According to r²SCAN+rVV10, the etch step (*O)3Si(OH) + HF(g) → (*O)2SiF(OH) + *OH (HF breaking the Si-O back bond) on α-quartz SiO₂(10-10) surface with 7.6 vicinal Si-OH groups per nm² (cell area 1.31 nm²) has a pre-reaction highest occupied energy level of the slab with respect to vacuum of -8.50 eV, an E_LUMO − E_vac of the slab before reaction of -2.06 eV and a difference in outward supercell dipole between the transition state and the starting surface (TS minus surface) of -0.05 e Å.